DFT results

A Ga atom (bonded to 4 O; 4.00 Å from the defect) at an O vacancy holding two H (charge 0; as two H on metals; the missing O was bonded to 2 In and 1 Zn; nearest metals In at 2.0 Å, Zn at 2.1 Å, In at 2.1 Å, Zn at 3.6 Å and Zn at 3.6 Å) in amorphous InGaZnO4 of low density (5.53 g/cm³) was studied in r2SCAN meta-GGA (remark: such values missed their lab check; a learned potential made the glass), where its C_Q (e²qQ/h) of ⁷¹Ga equals 11.3 MHz and its EFG tensor asymmetry equals 0.77.

Within LAK on r2SCAN geometries, a Ga atom (bonded to 4 O at 1.82 to 1.97 Å) in am-Ga2O3 (defect-free, melt-quenched sample 2) (remark: such values missed their lab check; a learned potential made the glass) is found to have a C_Q (e²qQ/h) of ⁷¹Ga of 24.2 MHz.

Within r2SCAN meta-GGA, a Ga atom (bonded to 4 O at 1.84 to 1.94 Å) in amorphous In-Ga-Zn oxide (In:Ga:Zn = 1:3:2) (defect-free, quenched sample 1) (remark: such values missed their lab check; a learned potential made the glass) is found to have a C_Q (e²qQ/h) of ⁷¹Ga of 16.5 MHz and an EFG tensor asymmetry of 0.27.

Within LAK on r2SCAN geometries, a Ga atom (bonded to 5 O at 1.88 to 2.11 Å) in amorphous InGaZnO_x (In/Ga/Zn molar ratio 2/1/2) (defect-free, melt-quenched sample 3) (remark: such values missed their lab check; a learned potential made the glass; the sign means little, as η is near 1) is found to have a C_Q (e²qQ/h) of ⁷¹Ga of -3.4 MHz.

A Ga atom (bonded to 5 O; 3.88 Å from the defect) at an O vacancy (charge +2; the missing O was bonded to 3 Ga; nearest metals Ga at 2.0 Å, Ga at 2.1 Å, Ga at 2.5 Å, In at 3.0 Å and Ga at 3.3 Å) in In-Ga-O in the amorphous phase (In:Ga at. ratio 1:5) was studied in r2SCAN meta-GGA (remark: such values missed their lab check; a learned potential made the glass), where its C_Q (e²qQ/h) of ⁷¹Ga equals -14.7 MHz and its EFG tensor asymmetry equals 0.71.

A Ga atom (bonded to 4 O; to 5 O without the defect; 2.08 Å from the defect) at an O vacancy (charge +2; the missing O was bonded to 2 Ga and 1 Zn; nearest metals Ga at 2.1 Å, Zn at 2.4 Å, Zn at 3.1 Å, Ga at 3.2 Å and Zn at 3.5 Å) in amorphous InGaZnO_x (In/Ga/Zn molar ratio 1/1/2) was studied in LAK on r2SCAN geometries (remark: such values missed their lab check; a learned potential made the glass), where its C_Q (e²qQ/h) of ⁷¹Ga equals 27.1 MHz.

Within r2SCAN meta-GGA, a Ga atom (bonded to 4 O at 1.81 to 1.90 Å) in Ga-Zn-O in the amorphous phase (Ga:Zn at. ratio 1:1) (defect-free, melt-quenched sample 2) (remark: such values missed their lab check; a learned potential made the glass) is found to have a C_Q (e²qQ/h) of ⁷¹Ga of 24.5 MHz and an EFG tensor asymmetry of 0.47.

Within r2SCAN meta-GGA, a Ga atom (bonded to 4 O; 3.47 Å from the defect) at an O vacancy holding one H (charge +1; as H on metal; the missing O was bonded to 3 In and 1 Zn; nearest metals In at 1.9 Å, In at 2.2 Å, In at 2.3 Å, Ga at 3.5 Å and Zn at 3.5 Å) in amorphous InGaZnO_x (In/Ga/Zn molar ratio 2/1/1) (remark: such values missed their lab check; a learned potential made the glass; includes a lasting rearrangement of the glass; the sign means little, as η is near 1) is found to have a C_Q (e²qQ/h) of ⁷¹Ga of -5.8 MHz and an EFG tensor asymmetry of 0.97.

A Ga atom (bonded to 4 O; 2.75 Å from the defect) at interstitial H (charge -1; as H on metal; nearest metals In at 1.9 Å, In at 2.0 Å, Ga at 2.8 Å, Ga at 3.0 Å and In at 3.5 Å) in amorphous InGaZnO_x (In/Ga/Zn molar ratio 3/2/1) was studied in HSE06 on r2SCAN geometries (remark: such values missed their lab check; a learned potential made the glass; the structure isn't a minimum in HSE06; usually not the lowest form at this charge), where its C_Q (e²qQ/h) of ⁷¹Ga equals 22.7 MHz.

Within HSE06 on r2SCAN geometries, a Ga atom (bonded to 4 O; 3.87 Å from the defect) at an O vacancy (charge 0; the missing O was bonded to 1 In and 2 Ga; nearest metals Ga at 1.4 Å, In at 1.7 Å, Ga at 2.9 Å, Zn at 3.3 Å and Ga at 3.4 Å) in amorphous InGaZnO_x (In/Ga/Zn molar ratio 1/2/1) (remark: such values missed their lab check; a learned potential made the glass) is found to have a C_Q (e²qQ/h) of ⁷¹Ga of -37.1 MHz.

A Ga atom (bonded to 5 O; 3.00 Å from the defect) at interstitial H (charge -1; as H on metal; nearest metals Ga at 1.7 Å, Zn at 1.8 Å, Zn at 2.7 Å, Ga at 3.0 Å and Ga at 3.1 Å) in amorphous InGaZnO_x (In/Ga/Zn molar ratio 2/2/1) was studied in r2SCAN meta-GGA (remark: such values missed their lab check; a learned potential made the glass; usually not the lowest form at this charge; the sign means little, as η is near 1), where its C_Q (e²qQ/h) of ⁷¹Ga equals 14.3 MHz and its EFG tensor asymmetry equals 0.94.

Within r2SCAN meta-GGA, a Ga atom (bonded to 5 O; 3.74 Å from the defect) at interstitial H (charge -1; as H on metal; nearest metals In at 1.9 Å, In at 1.9 Å, Ga at 2.7 Å, Zn at 3.0 Å and Zn at 3.0 Å) in amorphous InGaZnO_x (In/Ga/Zn molar ratio 3/1/1) (remark: such values missed their lab check; a learned potential made the glass; usually not the lowest form at this charge; includes a lasting rearrangement of the glass) is found to have a C_Q (e²qQ/h) of ⁷¹Ga of 15.3 MHz and an EFG tensor asymmetry of 0.15.

Within r2SCAN meta-GGA, a Ga atom (bonded to 5 O; 3.73 Å from the defect) at an O vacancy (charge 0; the missing O was bonded to 2 Ga and 1 Zn; nearest metals Ga at 1.5 Å, Ga at 1.6 Å, Zn at 2.0 Å, Zn at 2.7 Å and Zn at 3.6 Å) in Ga-Zn-O in the amorphous phase (Ga:Zn at. ratio 1:2) (remark: such values missed their lab check; a learned potential made the glass; the sign means little, as η is near 1) is found to have a C_Q (e²qQ/h) of ⁷¹Ga of 30.7 MHz and an EFG tensor asymmetry of 0.94.

A Ga atom (with a share of the trapped electrons; neighbours O at 1.82, 1.85 and 1.91 Å; nearest metal Zn at 2.59 Å; 1.65 Å from the defect) at an O vacancy (charge 0; the missing O was bonded to 2 Ga and 2 Zn; nearest metals Ga at 1.4 Å, Ga at 1.6 Å, Zn at 2.1 Å, Zn at 2.5 Å and Zn at 3.3 Å) in amorphous InGaZnO_x (In/Ga/Zn molar ratio 1/3/6) was studied in HSE06 on r2SCAN geometries (remark: such values missed their lab check; a learned potential made the glass), where its C_Q (e²qQ/h) of ⁷¹Ga equals 16.2 MHz and its EFG tensor asymmetry equals 0.14.

A Ga atom (bonded to 4 O; 2.80 Å from the defect) at interstitial H (charge -1; as a hydroxyl; nearest metals In at 2.4 Å, In at 2.5 Å, Ga at 2.8 Å, In at 2.9 Å and In at 3.0 Å) in In-Ga-O in the amorphous phase (In:Ga at. ratio 1:1) was studied in r2SCAN meta-GGA (remark: such values missed their lab check; a learned potential made the glass; it may ionize in a larger cell; metals trap two of the electrons, and in HSE06 such forms are almost never as stable as charge +1; includes a lasting rearrangement of the glass), where its C_Q (e²qQ/h) of ⁷¹Ga equals -12.4 MHz and its EFG tensor asymmetry equals 0.71.

A Ga atom (bonded to 4 O; 2.88 Å from the defect) at an O vacancy holding one H (charge +1; as H on metal; the missing O was bonded to 1 In and 2 Ga; nearest metals Ga at 1.9 Å, In at 2.5 Å, Ga at 2.9 Å, Ga at 2.9 Å and Ga at 3.3 Å) in amorphous InGaZnO_x (In/Ga/Zn molar ratio 1/4/1) was studied in LAK on r2SCAN geometries (remark: such values missed their lab check; a learned potential made the glass), where its C_Q (e²qQ/h) of ⁷¹Ga equals -11.5 MHz.